First-principles data

| crystal | case | method | remark | bond length d(C-H) [Å] | bond length d(C-O) [Å] | smallest bond length d(C–C) [Å] | maximum C–C bond length [Å] | Δz above the uppermost heavy atom of the adsorbate-free surface [Å] |
|---|---|---|---|---|---|---|---|---|
| α-cristobalite SiO2(101) with 4.9 Si-H per nm² | C atom (in C5H9O2; bonded to H, O and 2 C) of reacted acetylacetone (enol) (turned into C5H9O2 (with H from the slab, on Si)), coverage 0.61 per nm² | r2SCAN+rVV10 | other products may be lower | 1.10 | 1.46 | 1.50 | 1.52 | 2.1 |